DFT results

Task: estimate the ωB97X-D3(BJ) result for gaseous Mg(NHMe)(NEtMe)⁺ (doublet, cation of: (ethylmethylamido)(methylamido)magnesium).
Answer: shortest central atom–ligand distance d(Mg–N) 1.854 Å, maximum centre-to-ligand Mg–N distance 2.059 Å and θ(N–Mg–N) 179 deg